DFT results

[r²SCAN+rVV10] low quartz (O2Si), (0001) slab, film 9.2 angstroms in thickness (remark: doubtful: it includes the strain energy of another functional's geometry): surface energy γ = 2.60 J/m^2; vs expt.: O2Si (quartz, P3121): mean surface energy 0.78 J/m² (powder)
[optB88-vdW] (100) HfN2Ti2Zr surface (#65), film 10.4 angstroms in thickness (remark: doubtful: it includes the strain energy of another functional's geometry): surface energy γ = 2.22 J/m^2
[LDA] (010) orthorhombic Cl2Pb surface, film 4.5 angstroms in thickness (remark: doubtful: it includes the strain energy of another functional's geometry): surface energy γ = 0.18 J/m^2
[PET-OMat-S+D3(BJ) (machine-learned potential)] CeRhAs (Pnma), (010) surface, 4.3 Å film: surface energy γ = 1.44 J/m^2
[PBEsol] (100) ordered PdGe0.5Si0.5 surface (#51), film 7.3 angstroms in thickness (remark: doubtful: it includes the strain energy of another functional's geometry): surface energy γ = 1.03 J/m^2
[PBEsol] (010) ordered W0.2Mo0.8C surface (#38), film 7.2 angstroms in thickness: surface energy γ = 3.76 J/m^2
[PBEsol] (100) TaTi surface (#65), film 4.9 angstroms in thickness: surface energy γ = 2.19 J/m^2
[r2SCAN] SC16 GaAs (Pa-3), (110) surface, 12.2 Å film (remark: doubtful: it includes the strain energy of another functional's geometry): surface energy γ = 0.75 J/m^2; vs expt.: GaAs (F-43m): surface energy 0.73 J/m² (single crystal, (110) face, indentation bend fracture)
[RPBE] (010) AlO4Ta surface (#15), film 5.0 angstroms in thickness (remark: doubtful: it includes the strain energy of another functional's geometry): surface energy γ = 1.06 J/m^2
[PBEsol] CdSiCTe (P3m1), (11-20) surface, 7.7 Å film: surface energy γ = 0.37 J/m^2
[r2SCAN] (110) Br3Cl3Cs2Ga2 surface (#42), film 7.5 angstroms in thickness (remark: doubtful: it includes the strain energy of another functional's geometry): surface energy γ = 0.01 J/m^2
[PBE] (11-20) AlN4ScY2 surface (#160), film 6.6 angstroms in thickness: surface energy γ = 1.71 J/m^2
[PBE] (010) Nb2O5 surface (#59), film 19.3 angstroms in thickness (remark: doubtful: it includes the strain energy of another functional's geometry): surface energy γ = 0.51 J/m^2
[SevenNet-0 (machine-learned potential)] (110) Co2GaSn surface (#123), film 8.6 angstroms in thickness: surface energy γ = 0.91 J/m^2
[non-SCC DFTB+LJ (tight binding)] (10-10) w-BN surface, film 11.0 angstroms in thickness: surface energy γ = 1.16 J/m^2
[MACE-MPA-0 (machine-learned potential)] (100) O4TaY surface (#4), film 15.3 angstroms in thickness: surface energy γ = 0.94 J/m^2